Calculations on an O atom (bonded to 1 In and 2 Ga; 3.55 Å from the defect) at interstitial H (charge +1; as a hydroxyl; nearest metals Zn at 2.2 Å, Zn at 2.4 Å, In at 2.6 Å, Zn at 2.6 Å and Ga at 2.9 Å) in amorphous phase of In-Ga-Zn-O with 1:3:2 cation stoichiometry with DFT-r2SCAN (remark: not checked against measurements; a learned potential made the glass; without the cell's charged background, about 0.2 eV higher per unit of positive charge; with the core hole its sign may differ) yield an initial-state O 1s binding-energy shift (relative to its element's mean in the defect-free film) of 0.15 eV and an initial-state O 1s binding-energy shift (relative to the same atom without the defect) of -0.16 eV.
With DFT-HSE06, we obtain for Y on Al's site next to a vacancy of O in alpha-Al2O3 in R-3c (charge +1, spin 1/2, about C1 symmetry, nucleus: Al with 5 O at 1.75 to 1.97 Å, 3.83 Å from the atom with the most spin) a quadrupole coupling eQVzz/h of ²⁷Al of 5.90 MHz, a field-gradient asymmetry η of 0.62, a net spin on the atom (in its Voronoi cell) of 0.082 electrons, a net s spin on the atom (in its PAW sphere) of 0.003 electrons, a net p spin on the atom (in its PAW sphere) of 0.008 electrons and a net d spin on the atom (in its PAW sphere) of 0.006 electrons.
Calculations on a supported Nb cluster of 4 atoms on α-SiO$_{2}$(101) (cristobalite) with 4.9 single SiOH/nm² (lowest flat-lying form) with r2SCAN+rVV10 (remark: may include a change of the surface itself; a lower structure may have been missed; the program warned about an electronic state) yield a shortest Nb-Nb distance within the cluster of 2.26 Å, a shortest distance to a surface O atom of 2.17 Å, a net Bader charge on the cluster of 1.05 e, a net Hirshfeld spin moment on the cluster of 1.9 μB and an adhesion energy against the free cluster frozen in this shape (positive if bound) of 2.82 eV.
Calculations on an O atom (bonded to 1 In and 2 Ga; 2.78 Å from the defect) at interstitial H (charge +1; as a hydroxyl; nearest metals Ga at 2.3 Å, Ga at 2.6 Å, In at 2.7 Å, Ga at 2.8 Å and In at 3.0 Å) in amorphous In-Ga-Zn oxide (In:Ga:Zn = 1:2:1) with DFT-r2SCAN (remark: such values missed their lab check; a learned potential made the glass) yield a quadrupole coupling C_Q of ¹⁷O of 4.28 MHz and a field-gradient asymmetry η of 0.47.
With HSE06-D3//r2SCAN+rVV10, we obtain for SiMe2(NMe2)2 adsorbed on fluorinated bixbyite In2O3(111), with 3.4 bridging F per nm² (coverage 0.56 per nm², intact) (remark: not checked against measurements; a bond of the surface opens) an adsorption energy (negative if bound) of -1.43 eV.
Calculations on one HCl molecule on free-standing graphene with a 16-atom hole (four rings, fused as in pyrene) whose 10 rim atoms are replaced by O with RPBE-D3(0) on r2SCAN+rVV10 geometries (remark: r2SCAN+rVV10 missed its lab check on the few such cases measured) yield an adsorption energy (in its physisorption well, negative if bound) of -0.184 eV.
With G0W0@ωB97X-D3(BJ)//ωB97X-D3(BJ), we obtain for gaseous iPrNH2 (name: isopropylamine) a binding energy of occupied level 1 (counted from the highest, with levels of like energy grouped) of 9.6 eV, a binding energy of occupied level 2 (counted from the highest, with levels of like energy grouped) of 12.2 eV, a binding energy of occupied level 3 (counted from the highest, with levels of like energy grouped) of 12.6 eV, a binding energy of occupied level 4 (counted from the highest, with levels of like energy grouped) of 13.0 eV, a binding energy of occupied level 5 (counted from the highest, with levels of like energy grouped) of 13.7 eV and a binding energy of occupied level 6 (counted from the highest, with levels of like energy grouped) of 15.3 eV.
Calculations on a Zn atom (bonded to 4 O; 2.60 Å from the defect) at an O vacancy (charge +2; the missing O was bonded to 4 Zn; nearest metals Zn at 2.2 Å, Zn at 2.5 Å, Zn at 2.6 Å, Ga at 3.3 Å and Ga at 3.6 Å) in amorphous phase of In-Ga-Zn-O with 1:1:2 cation stoichiometry with DFT-r2SCAN (remark: such values missed their lab check; a learned potential made the glass) yield a quadrupole coupling C_Q of ⁶⁷Zn of 27.7 MHz and a field-gradient asymmetry η of 0.86.
With r2SCAN on r2SCAN+rVV10 geometries, we obtain for a surface Hf atom (bonded to 5 F and 3 O; 2.1 Å below the adsorbate-free surface's top heavy atom; one of 2 alike) beside intact adsorbed TiCl4 on monoclinic HfO$_{2}$($\bar{1}$11) fluorinated to 18.3 F atoms/nm² (coverage 0.76 per nm²) (remark: the surface is metastable, as it has a lower form; partly dissociated, with a bond stretched by over 18%; a bond of the surface opens) a Bader charge of Hf (ground state) of 2.71 e, a Bader charge of Hf (with the core hole, counting its charge) of 2.91 e and a range of the initial-state Hf 4f7/2 shifts over the like atoms (highest less lowest) of 0.28 eV.
Calculations on GaN (wurtzite), Be content 4.17% and Si content 4.17% of cation sites (stress-free, one quasi-random Ga44Be2Si2N48 cell) with r2SCAN+rVV10 (remark: not checked against measurements) yield a lattice constant a of 3.153 Å and a lattice constant c of 5.135 Å.
With harmonic transition-state theory on rev-vdW-DF2, we obtain for the reaction SiH4* → SiH3* + H* on Si-terminated CoSi2(111) precovered with 9.9 Cl per nm² (1.12 nm² cell) (remark: this method missed its lab check on clean surfaces' barriers; the layer has a lower arrangement that the search missed; the surface itself rearranges; the layer rearranges into a higher form than its reference, and a lower one may exist; may include a further rebuilding of the surface) a log10 of the reaction probability per collision from the gas (300 °C, if the layer doesn't block it) of -13.5.
Calculations on an O atom (bonded to 3 In and 1 Ga; 2.55 Å from the defect) at an O vacancy (charge 0; the missing O was bonded to 3 In and 1 Ga; nearest metals In at 2.0 Å, In at 2.1 Å, In at 2.1 Å, Ga at 2.3 Å and Ga at 4.0 Å) in amorphous indium gallium oxide with an atomic In:Ga ratio of 2:1 with DFT-r2SCAN (remark: such values missed their lab check; a learned potential made the glass; it may ionize in a larger cell) yield a quadrupole coupling C_Q of ¹⁷O of 2.94 MHz and a field-gradient asymmetry η of 0.55.
With DFT-PBEsol, we obtain for a Si adatom on Mo(100) (remark: probably depends on the cell's size) an energy change on exchange with a surface atom of 0.932 eV.
With RPBE on rescaled r2SCAN geometries, we obtain for Ar trapped at a vacancy in Ir in Fm$\bar{3}$m, No. 225 (vacancies in equilibrium, under 1 bar of Ar, if no compound forms) (remark: not checked against measurements) a log10 of the solubility in Ar atoms per host atom (100 °C) of -121.6, a log10 of the solubility in Ar atoms per host atom (400 °C) of -70.3 and a log10 of the solubility in Ar atoms per host atom (800 °C) of -46.5.
With DFT-HSE06, we obtain for carbon-site gadolinium (Gd$_{\mathrm{C}}$) in CN$_{4}$Si$_{2}$ in Aea2, No. 41 a distance from the Gd atom to its nearest neighbour, N (charge 0) of 2.02 Å, a displacement of the Gd atom from the lattice site (charge 0) of 1.77 Å, a distance from the Gd atom to its nearest neighbour, N (charge -1) of 2.02 Å and a displacement of the Gd atom from the lattice site (charge -1) of 1.84 Å.
Calculations on an In atom (bonded to 5 O; 3.31 Å from the defect) at interstitial H (charge -1; as a hydroxyl; nearest metals In at 2.5 Å, In at 2.6 Å, In at 2.8 Å, In at 2.9 Å and In at 3.3 Å) in amorphous indium zinc oxide with an atomic In:Zn ratio of 1:2 with LAK on r2SCAN geometries (remark: such values missed their lab check, which had only other elements; a learned potential made the glass; metals trap two of the electrons, and in HSE06 such forms are almost never as stable as charge +1; includes a lasting rearrangement of the glass) yield a quadrupole coupling C_Q of ¹¹⁵In of 298 MHz.
With LC-ωPBE-D3(BJ)/SMD//B3LYP-D4, we obtain for the aqueous cleavage of the Si-N bond of Si(NH2)3-NH2 (a cluster model of silicon nitride) by water (4 further explicit waters, in pure water, associative path) (remark: this method missed its lab check; the change with temperature is unreliable; ωB97M-V's Si-N barriers are far below those from measured etch rates) a log10 of the Eyring rate per bond in s⁻¹ (80 °C, in pure water) of 0.5 and a log10 of the Eyring rate per bond in s⁻¹ (160 °C, in pure water) of 1.1.
With r2SCAN+rVV10, we obtain for a gain peak (mostly the rock of CH3 bonded to N; the 3rd highest in wavenumber of 3 such) in the infrared difference spectrum (after less before, reacting groups only, field normal to the surface, 20 cm-1 line width) of the step Si-H* + Hf(NMe2)4 → Si-Hf(NMe2)3* + HNMe2 on 4H-SiC(0001), with one H on each top Si atom (1.0 nm² cell) (remark: not checked against measurements; the product may have lower forms) an infrared intensity gained (per cell, as that of one line of the same height) of 1.1 km/mol.
Calculations on the tungsten carbide WC in P$\bar{6}$m2, No. 187 (WC-type structure, in uniaxial strain normal to (10-10), lateral lattice held) with DFT-r2SCAN yield a longitudinal modulus (at small strain) of 737 GPa.
With RPBE, we obtain for a 4-atom In cluster on Pt(111) (lowest form found, unreacted with the surface) (remark: the same calculation in r2SCAN+rVV10 missed its lab check) a binding energy per atom against isolated adatoms (positive if bound) of -0.14 eV, an energy to detach one atom as an isolated adatom of -0.26 eV, a binding energy per atom against free atoms (positive if bound) of 3.12 eV and an energy to split into adsorbed clusters of 2 and 2 atoms of -0.31 eV.
Calculations on the band of the W-F stretch of F bonded to W (the higher in wavenumber of 2 such; one mode per cell) at the reacting site after the step O-H* + O-WF5* → (O)2WF4* + HF (earlier: WF6 binds at O-H and loses F as HF) on amorphous InGaZnO$_{4}$ surface model (OH coverage = 6.9 nm⁻²) (1.2 nm² cell) with DFT-PBEsol (remark: such values missed their lab check in r2SCAN+rVV10; one small patch, and a learned potential made the glass; the product may have lower forms) yield a harmonic wavenumber of 679 cm-1.
With G0W0@ωB97X-D3(BJ)//ωB97X-D3(BJ), we obtain for gaseous Hf(NHtBu)(OMe)3 (name: (tert-butylamido)trimethoxohafnium) (remark: not checked against measurements) a binding energy of occupied level 7 (counted from the highest, with levels of like energy grouped) of 12.0 eV, a binding energy of occupied level 8 (counted from the highest, with levels of like energy grouped) of 13.0 eV, a binding energy of occupied level 9 (counted from the highest, with levels of like energy grouped) of 13.0 eV, a binding energy of occupied level 10 (counted from the highest, with levels of like energy grouped) of 13.7 eV, a binding energy of occupied level 11 (counted from the highest, with levels of like energy grouped) of 14.0 eV and a binding energy of occupied level 12 (counted from the highest, with levels of like energy grouped) of 15.1 eV.
With DFT-r2SCAN, we obtain for a Zn atom (bonded to 4 O; 2.59 Å from the defect) at an O vacancy holding two H (charge 0; as two H on metals; the missing O was bonded to 3 In; nearest metals In at 1.9 Å, In at 2.3 Å, In at 2.4 Å, Zn at 3.2 Å and Zn at 3.3 Å) in amorphous indium zinc oxide with an atomic In:Zn ratio of 1:1 (remark: such values missed their lab check; a learned potential made the glass; includes a lasting rearrangement of the glass) a quadrupole coupling C_Q of ⁶⁷Zn of 14.6 MHz and a field-gradient asymmetry η of 0.49.
With ωB97X-D3(BJ), we obtain for the ligand-exchange pathway from HfHCl$_{3}$ + BH$_{3}$ to HfH$_{2}$Cl$_{2}$ + BH$_{2}$Cl in the gas phase a reaction entropy at 298 K and 1 bar of 18.9 J/(mol K) and a zero-point contribution to the reaction enthalpy of -1.2 kJ/mol.
With HSE06 ΔSCF on r2SCAN geometries, we obtain for In on Si's site next to interstitial Ni in diamond cubic Si in Fd-3m (charge -1, atom: Ni with 6 Si at 2.32 to 2.37 Å and 1 In at 3.07 Å, part of the defect) (remark: such values missed their lab check, which had only other elements; one k-point can split like atoms by about 0.3 eV) a core-level Ni 2p binding-energy shift (relative to interstitial Ni at charge 0) of -0.42 eV.
Calculations on P adlayer on the mixed Al/Ru-terminated RuAl(110) surface (1.01 nm² cell) with optB88-vdW//rev-vdW-DF2 (remark: not checked against measurements) yield a mean formation energy per adsorbate (13.8 per nm², against PH3(g) and H2(g)) of -1.03 eV and a mean formation energy per adsorbate (15.8 per nm², against PH3(g) and H2(g)) of -0.82 eV.
Calculations on gallium-site lead (Pb$_{\mathrm{Ga}}$) in monoclinic Ga$_{2}$O$_{3}$ (charge -1, on the Ga site with 6 O at 1.94 to 2.07 Å, atom: Ga with 6 O at 1.90 to 2.05 Å, 3.1 Å from the defect) with HSE06 ΔSCF on r2SCAN geometries (remark: such values missed their lab check, which had only other elements) yield a core-level Ga 2p binding-energy shift (relative to the same site in the perfect crystal) of -0.50 eV and a core-level Ga 2p binding-energy shift (relative to the mean over Ga's sites in the perfect crystal) of -0.54 eV.
With DFT-r2SCAN, we obtain for a single C atom inserted into amorphous MoN (mean over cells) (remark: not checked against measurements; a most stable site has a host atom moved to another place, and a lower one may have been missed; the glass itself settled at a saddle, which makes this unsure; leaves out a cell with no converged saddle; a learned potential made the glass) a zero-point correction to the activation energy of diffusion of -0.04 eV.
With DFT (LDA), we obtain for Sn-doped polar orthorhombic HfO$_{2}$ (Pca2₁) with Sn on 6.25% of cation sites (clamped to the polar phase's (111) plane at +2% biaxial strain, in its own lowest orientation, one quasi-random Hf30Sn2O64 cell) (remark: not checked against measurements) a shortest edge of the pseudocubic cell of 5.015 Å, a middle edge of the pseudocubic cell of 5.030 Å and a longest edge of the pseudocubic cell of 5.239 Å.
With r2SCAN ΔSCF on r2SCAN+rVV10 geometries, we obtain for a surface N atom (bonded to 2 H and Al, and to Si of the adsorbate; donating an H bond to N; 0.2 Å above the adsorbate-free surface's top heavy atom; one of 2 alike) beside intact adsorbed SiH2Cl2 on AlN(10-10), with one NH2 on each top Al and one H on each top N (coverage 1.08 per nm²) (remark: its lab check passed, but had no case like this; partly dissociated, with a bond stretched by over 18%) a core-level N 1s binding energy (from the vacuum level of the adsorbate-free surface, calibrated to one measured line) of 403.02 eV, a core-level N 1s binding-energy shift (relative to the substrate's own line) of 2.15 eV, an initial-state part of the N 1s shift (relative to the substrate's own line) of 1.13 eV and a final-state (screening) part of the N 1s shift (relative to the substrate's own line) of 1.02 eV.
Calculations on a Zn atom (bonded to 4 O; 3.07 Å from the defect) at an O vacancy (charge +2; the missing O was bonded to 2 In and 1 Zn; nearest metals Zn at 2.3 Å, In at 2.3 Å, In at 2.5 Å, Zn at 3.0 Å and Zn at 3.1 Å) in amorphous indium zinc oxide with an atomic In:Zn ratio of 5:1 with DFT-r2SCAN (remark: such values missed their lab check; a learned potential made the glass) yield a quadrupole coupling C_Q of ⁶⁷Zn of -18.6 MHz and a field-gradient asymmetry η of 0.67.
Calculations on the carbon–phosphorus complex (C$_{\mathrm{Ge}}$–P$_{\mathrm{Ge}}$) in Ge (net spin 1 μB at charge 0 and 0 μB at charge -1) with HISS (remark: the pair isn't bound at some charges; such values missed their lab check) yield a relaxation energy (charge 0, from the geometry of charge -1) of 0.16 eV, a Huang Rhys factor (charge 0, from the geometry of charge -1) of 7.0, an effective phonon energy (charge 0, along the 0/-1 configuration coordinate) of 24 meV, a relaxation energy (charge -1, from the geometry of charge 0) of 0.17 eV, a Huang Rhys factor (charge -1, from the geometry of charge 0) of 6.7 and an effective phonon energy (charge -1, along the 0/-1 configuration coordinate) of 25 meV.